First-principles data

quartz (O2Si) in P3221, Al_{Si}–N_{O} pair, charge +1, spin 1/2, about C1 symmetry, nucleus: O with 2 Si at 1.59 to 1.63 Å, 2.73 Å from the atom with the most spin | HSE06 | isotropic ¹⁷O hyperfine coupling a: -5.36 MHz | axial ¹⁷O hyperfine coupling b (A∥ = a + 2b): -3.86 MHz | quadrupole coupling eQVzz/h of ¹⁷O: -5.36 MHz | field-gradient asymmetry η: 0.14 | net spin on the atom (in its Voronoi cell): 0.020 electrons | net s spin on the atom (in its PAW sphere): 0.001 electrons
indium gallium zinc oxide (InGaZnO4) in P2/m, Li_{Zn}–N_{O} pair, Ga and Zn ordered in rows, charge -1, spin 1/2, on the O site with 2 Ga and 2 Zn at a mean 2.03 Å, about Cs symmetry, nucleus: O with 2 Ga at 1.85 to 2.09 Å, 1 Zn at 1.95 Å and 1 Li at 1.99 Å, 2.78 Å from the atom with the most spin, mean of 2 alike | HSE06 | isotropic ¹⁷O hyperfine coupling a: -12.5 MHz | axial ¹⁷O hyperfine coupling b (A∥ = a + 2b): -4.50 MHz | quadrupole coupling eQVzz/h of ¹⁷O: -3.16 MHz | field-gradient asymmetry η: 0.89 | net spin on the atom (in its Voronoi cell): 0.024 electrons | net s spin on the atom (in its PAW sphere): 0.002 electrons
monoclinic HfO2, Mo_{Hf} defect, charge -2, spin 1, about C1 symmetry, nucleus: O with 2 Hf at 2.01 to 2.03 Å and 1 Mo at 2.06 Å, 2.06 Å from the atom with the most spin | PBEsol on HSE06 geometries (remark: this charge is never the stable one) | isotropic ¹⁷O hyperfine coupling a: 1.08 MHz | axial ¹⁷O hyperfine coupling b (A∥ = a + 2b): 3.04 MHz | quadrupole coupling eQVzz/h of ¹⁷O: 1.35 MHz | net spin on the atom (in its Voronoi cell): 0.087 electrons
m-O2Zr, Al_{Zr} defect, charge +1, spin 1, about C1 symmetry, nucleus: O with 1 Al at 2.10 Å and 2 Zr at 2.28 to 2.41 Å, with the most spin | PBEsol on HSE06 geometries (remark: a lower, rearranged state exists) | isotropic ¹⁷O hyperfine coupling a: -13.1 MHz | axial ¹⁷O hyperfine coupling b (A∥ = a + 2b): -40.2 MHz | quadrupole coupling eQVzz/h of ¹⁷O: -7.66 MHz | net spin on the atom (in its Voronoi cell): 0.709 electrons